Computed values

Cr₃WTi₂C₆ (chromium tungsten titanium carbide) (space group C2/m, no. 12) by r2SCAN -> volume 9.6 Å³/atom
Cu₃ZnAl₂ intermetallic (space group Immm, no. 71) by LDA -> density of states within about 0.4 eV of the Fermi level 0.196 states/eV per atom
CaCo2Ge2 (space group I4/mmm) by PBEsol -> density of states within about 0.4 eV of the Fermi level 0.553 states/eV per atom
SnSi3O8 (space group C2) by PBEsol -> energy of formation -2.50 eV/atom
Na2NiSnO4 (space group P2/m), spins up-up-down by MS-PBEl -> largest spin moment on one atom 1.650 μB, energy relative to the parallel start -3.908 meV per Ni atom
AgZn₂InSe₄ (silver zinc indium selenide) (space group Pm, no. 6) by SG4 -> energy of formation -0.45 eV/atom
Hf₂FeSi (hafnium iron silicide) (space group Cmcm, no. 63) by MACE-MPA-0 (machine-learned potential) -> shear modulus (Hill average) 69.54 GPa, Young's modulus (Hill average) 176.1 GPa, Poisson's ratio (Hill average) 0.266, longitudinal speed of sound in a polycrystal 4.393 km/s, transverse speed of sound in a polycrystal 2.480 km/s, elastic Debye temperature 324.6 K
SrHfP₂O₈ (space group P3̄m1, no. 164) by r2SCAN -> volume 13.8 Å³/atom
BaTl2MoWO8 (space group R3m) by GAM -> hole mass (harmonic mean over directions) 1.286 m_e
Pt2ZnPb2 (space group P-3m1) by LDA -> bulk modulus 83 GPa
Sr2PtAuGa12 (space group I4/mmm) by PET-OMAD-S (machine-learned potential) -> elastic constant C44 27.18 GPa, Poisson's ratio (Hill average) 0.349, longitudinal speed of sound in a polycrystal 3.594 km/s, transverse speed of sound in a polycrystal 1.733 km/s, elastic Debye temperature 215.5 K
Ti3NbC2N2 (space group R3m), -1.5% uniaxial strain along [11-20] by r2SCAN -> volume 10.0 Å³/atom